Calculated properties

Calculations on an unsupported 6-cation-layer HfO2 (100) slab cleaved from the antipolar Pbca phase (4 adsorbed H2O per face per 26 Å² surface unit cell, indices based on a 10.0 × 5.2 × 5.0 Å unit cell) with r2SCAN on r2SCAN+rVV10 geometries (remark: the same calculation in r2SCAN+rVV10 missed its lab check) yield a surface energy (mean of both faces, relative to the crystal and free H2O at 0 K) of -0.9 J/m2 and an adsorption energy per H2O relative to the bare film (negative if favorable) of -1.238 eV. Calculations on a slab model of the orthorhombic Pca21 Hf0.5Zr0.5O2 (101) surface (free-standing, 8 cation layers) ([001] polar axis, Hf and Zr on alternating atomic planes, adsorption of 1 H2O per face plus transfer of 1 H⁺ from the positive to the negative face in each 37 Å² cell) with one-shot HSE06 on r2SCAN+rVV10 orbitals and geometries (remark: not checked against measurements) yield a surface energy (mean of both faces, relative to the crystal and free H2O at 0 K) of 0.9 J/m2, a formation energy relative to monoclinic P21/c bulk and gas-phase H2O at 0 K of 310.3 meV per cation, a ΔE_bulk of the parent phase relative to the m-phase (P21/c) of 66.1 meV per cation and a reaction energy ΔE_rxn for H2O uptake (per cell, bare-film reference, negative if downhill) of -4.376 eV. With r2SCAN+rVV10, we obtain for a slab model of the orthorhombic Pca21 ZrO2 (110) surface (free-standing, 8 cation layers) (bulk P along [001], HCl surface density of 3 per 37 Å² on each of the two faces) (remark: not checked against measurements) a surface energy (mean of both faces, relative to the crystal and free HCl at 0 K) of -0.4 J/m2, a formation energy relative to monoclinic P21/c bulk and gas-phase HCl at 0 K of -77.8 meV per cation, a ΔE_bulk of the parent phase relative to the m-phase (P21/c) of 34.8 meV per cation and an adsorption energy per HCl relative to the bare film (negative if favorable) of -1.758 eV.